DFT results

compound	symmetry	case	functional	remark	result
GaGe₂Bi(110) surface	I-42d	4.2 Å film	HSEsol	-	N(E) within ~0.2 eV of E_F 0.219 states/eV per atom
ZrAu₂Al₂(100) surface	P4/nmm	4.1 Å film	HISS	-	workfunction 4.18 eV
MnFe₃Co(010) surface	Imm2	3.5 Å film	HSE	doubtful	workfunction 4.35 eV
Mg₄NiCu₂(0001) surface	R-3m	7.0 Å film	GGA-PBEsol	-	workfunction 3.35 eV
V₂O₅ (vanadium(V) oxide)	C2/m	substitutional chlorine impurity at the oxygen site (3-fold site), 1 in 20	MS-B86bl	doubtful: it includes the strain energy of another functional's geometry	ΔE_sub 2.35 eV
FeCoB	Ima2	-	MACE-MPA-0 (machine-learned potential)	-	B_0 240 GPa
Nb₄PdPt₅	Cmmm	-	r²SCAN	-	average nearest-neighbor distance around Pd (CN = 12) 2.840 angstrom
YScSi	I4/mmm	-	SevenNet-l3i5 (machine-learned potential)	-	volume 22.9 Å^3/atom
Fe₄Pt₃Pd₂(001) surface	C2/m	15.3 Å film	r²SCAN	-	N(E) within ~0.2 eV of E_F 0.668 states/eV per atom; degree of spin polarisation around E_F -59.61 %; maximum spin magnetic moment on a single atom 3.480 μ_B
Hf₂RuPdBi₂(010) surface	I-42d	4.5 Å film	GGA-PBEsol	-	valence band maximum below the vacuum level 4.08 eV
InGa₅Sb₃Bi₂As	Pmm2	-	PET-MAD-S 1.6 (machine-learned potential)	-	Hill-averaged shear modulus G_H 27.07 GPa; isotropic Young's modulus in the Voigt–Reuss–Hill (VRH) scheme 67.90 GPa; maximum phonon frequency at Γ (simulation cell) 237.3 cm-1; E_mix (ref. InGa₅Sb₃As₃ and InGa₅Sb₃Bi₃, both Pmm2) 7.588 meV/atom; Poisson's ratio ν_H in the Hill approximation 0.254; polycrystalline longitudinal sound velocity 3.659 km/s
Ta₅Ru₆Ni	Immm	-	r²SCAN	-	unit-cell parameter a 4.292 angstrom; unit-cell edge length b 6.617 angstrom; lattice parameter c 12.85 angstrom
CaZn2Al2	P4/nmm	-	GGA-PBEsol	-	N(E) within ~0.4 eV of E_F 0.346 states/eV per atom
MgCd₃ZnS₃Se₂	Cm	-	LDA	doubtful: it includes the strain energy of another functional's geometry	formation energy -0.77 eV atom⁻¹
YSc₃In₂N₆	P3m1	substitutional phosphorus impurity at the nitrogen site (site 1 of 6), 1 in 24	SevenNet-0 (machine-learned potential)	-	ΔE_sub 2.27 eV
Zn₂SiF₈(100) surface	C2/m	8.7 Å film	GGA-PBEsol	-	valence band maximum below the vacuum level 8.42 eV
Ca₃Pd₉B₂Ge	P-3	substitutional scandium impurity at the calcium site (12-fold site), 1 in 9	r²SCAN	-	ΔE_sub -0.73 eV
MoCrC	P3m1	neutral Cr vacancy, 27-atom cell	GGA-PBEsol	-	N(E) within ~0.4 eV of E_F 0.662 states/eV per atom
Ba5AuAg4	P4/mmm	(110) surface, 8.5 Å film	GGA-PBEsol	-	N(E) within ~0.2 eV of E_F 0.954 states/eV per atom
TaIrRhCo	P-1	-	HSE	-	volume 13.6 Å^3/atom
Ti₃Ta₄NbC₄	P3m1	substitutional scandium impurity at the titanium site (site 1 of 3), 16.7% Sc	GGA-PBEsol	-	N(E) within ~0.4 eV of E_F 0.688 states/eV per atom
MgZn4Se4Te	Imm2	-	HSEsol	-	theoretical band-gap energy 2.02 eV
BaCaAsF	-	(101) slab, about 8 Å thick (on the ordered crystal's own axes), with Pb for the outermost Ca	GGA-PBEsol	-	mean nearest-neighbour distance 2.705 angstrom; thickness between the outermost atoms 8.061 angstrom; distance from a substituted site to the nearest host atom in the film 2.912 angstrom
Ga₄NP₂As	Pm	neutral gallium-on-phosphorus antisite (site 2 of 2), 32-atom cell, from the pure elements	SCAN+rVV10	doubtful: it includes the strain energy of another functional's geometry	E_f 2.41 eV